Computed values

Sr₂CaAg (P4mm, #99) / SevenNet-0 (machine-learned potential) / lowest ω_opt(Γ) (< 0 if imaginary) 44.19 1/cm
AlGeO3 (P-31m) / PET-MAD-S 1.6 (machine-learned potential) / lowest ω_opt(Γ) (< 0 if imaginary) 195.8 1/cm / directionally averaged lattice thermal conductivity κ_L at 300 K 34.66 W/(m·K) / lattice thermal conductivity perpendicular to the c axis at 300 K 39.53 W/(m·K) / c-axis component of the lattice thermal conductivity tensor at 300 K 24.93 W/(m·K) / isotopically pure lattice thermal conductivity κ_pure at 300 K, averaged over x, y and z 35.92 W/(m·K)
VTiCN (R3m, #160), pressure: 7.5 GPa / DFT (r2SCAN) / lowest ω_opt(Γ) (< 0 if imaginary) 200.2 1/cm
Sc3NiAl5 (P-62m) / SevenNet-0 (machine-learned potential) / lowest ω_opt(Γ) (< 0 if imaginary) 126.7 1/cm
germanium diselenide (GeSe₂) (P4₁2₁2, #92) / DFT (PBEsol) / lowest ω_opt(Γ) (< 0 if imaginary) 35.78 1/cm / average high-frequency dielectric constant 9.552 / n_∞ (orientational average) 3.091 [experiment: GeSe2 (phase not stated): refractive index 3.32 (at 589 nm, greatest principal value)]
Li₂TlAs (Fm-3m, #225) / DFT (LDA) / lowest ω_opt(Γ) (< 0 if imaginary) 38.39 1/cm
PtAl (Pmmn, #59) / PET-OMat-S (machine-learned potential) / lowest ω_opt(Γ) (< 0 if imaginary) 49.12 1/cm
BaSr2SnO (P4/mmm) / DFT (PBEsol) / lowest ω_opt(Γ) (< 0 if imaginary) 63.97 1/cm
YZr₂Au (P4mm, #99) / MACE-MPA-0 (machine-learned potential) / lowest ω_opt(Γ) (< 0 if imaginary) 72.67 1/cm
Ti4Ni4In2SbAs (I-4) / hybrid DFT (HSE06) / lowest ω_opt(Γ) (< 0 if imaginary) 105.6 1/cm
ordered PbS₀.₅Te₀.₅ (Pmn2₁, #31) / DFT (LDA) / lowest ω_opt(Γ) (< 0 if imaginary) 25.22 1/cm
La₂OS₂ (P4/nmm, #129) / DFT (LDA) / lowest ω_opt(Γ) (< 0 if imaginary) -25.51 1/cm
Sc4Se3SCl4 (Fmm2), -2% biaxial strain in the (001) plane / SevenNet-l3i5+D3(BJ) (machine-learned potential) / lowest ω_opt(Γ) (< 0 if imaginary) 61.84 1/cm
HfZr3B4 (Cm) / DFT (PBEsol) / lowest ω_opt(Γ) (< 0 if imaginary) 135.7 1/cm
tin dioxide (SnO₂) (C2/m, #12) / DFT (PBEsol) / lowest ω_opt(Γ) (< 0 if imaginary) 113.7 1/cm / average high-frequency dielectric constant 4.066 / n_∞ (orientational average) 2.017 [experiment: SnO2 (P42/mnm): refractive index 2 (at 589 nm); SnO2 (rutile, P42/mnm): electronic permittivity 4]
ordered Sc₀.₂₅Ga₀.₂₅Al₀.₅N (Cmmm, #65), uniaxial strain ε = +1.5% along [100] / hybrid DFT (HSE06) / lowest ω_opt(Γ) (< 0 if imaginary) 171.8 1/cm
TiNb2MoN4 (Pmm2) / DFT (PBEsol) / lowest ω_opt(Γ) (< 0 if imaginary) 187.9 1/cm / EPC constant λ 0.196 / 300 K electron mean free path 11.15 nm
Mg₃Te₂S (Cc, #9), pressure: 1 GPa / DFT (PBEsol) / lowest ω_opt(Γ) (< 0 if imaginary) 38.77 1/cm / average high-frequency dielectric constant 5.316 / n_∞ (orientational average) 2.306
HgPb₃S₃Se (R3m, #160) / DFT (LDA) / lowest ω_opt(Γ) (< 0 if imaginary) 43.01 1/cm
Ag3P (Pmmn) / DFT (r2SCAN) / lowest ω_opt(Γ) (< 0 if imaginary) -67.15 1/cm
GeCl₃ (R-3, #148) / optB88-vdW / lowest ω_opt(Γ) (< 0 if imaginary) 38.90 1/cm
chromium(II) oxide (CrO) (P4₂/mmc, #131) / DFT (PBEsol) (remark: not the ground state) / lowest ω_opt(Γ) (< 0 if imaginary) 203.1 1/cm
ordered Mg₀.₅Zn₁.₅Ni (P6/mmm, #191) / hybrid DFT (HSE06) / lowest ω_opt(Γ) (< 0 if imaginary) 38.85 1/cm
TaMo (Imma) / DFT (PBEsol) / lowest ω_opt(Γ) (< 0 if imaginary) 146.9 1/cm / EPC constant λ 0.268 / 300 K electron mean free path 15.21 nm
Cd4SiGeO8 (F-43m), on the lattice of Zn4SiGeO8 / DFT (r2SCAN) / lowest ω_opt(Γ) (< 0 if imaginary) -36.36 1/cm / average high-frequency dielectric constant 3.851 / n_∞ (orientational average) 1.962 / birefringence (n_e − n_o) 0.000
BeCdGeS₃O (P1, #1), biaxially strained by +2% in the (010) plane / DFT (r2SCAN) / lowest ω_opt(Γ) (< 0 if imaginary) 82.81 1/cm / average high-frequency dielectric constant 5.128 / n_∞ (orientational average) 2.264
ordered KTa₀.₅Nb₀.₅O₃ (Imm2, #44), biaxially strained by +1% in the (010) plane / DFT (r2SCAN) / lowest ω_opt(Γ) (< 0 if imaginary) 121.4 1/cm / average high-frequency dielectric constant 4.747 / n_∞ (orientational average) 2.179 [experiment: KTa0.5Nb0.5O3 (alloy): refractive index 2.275 (film, at 488 nm)]
SrMo₂Si₂C (P4/mmm, #123), [100]–[001] shear strain: +1.2% / DFT (r2SCAN) / lowest ω_opt(Γ) (< 0 if imaginary) 138.7 1/cm
CaB2HfO6 (R-3c), -3.6% biaxial strain in the (0001) plane, other dimensions held / DFT (PBEsol) / lowest ω_opt(Γ) (< 0 if imaginary) 15.79 1/cm / average high-frequency dielectric constant 3.478 / n_∞ (orientational average) 1.865 / birefringence (n_e − n_o) -0.103
TaVGa (Imma) / DFT (r2SCAN) / lowest ω_opt(Γ) (< 0 if imaginary) 111.7 1/cm
Ba2STe (P4/mmm) / SG4 / lowest ω_opt(Γ) (< 0 if imaginary) 41.70 1/cm
B2 RuAl (Pm-3m), +1.5% biaxial strain in the (110) plane / PET-MAD-S 1.6 (machine-learned potential) / lowest ω_opt(Γ) (< 0 if imaginary) 289.8 1/cm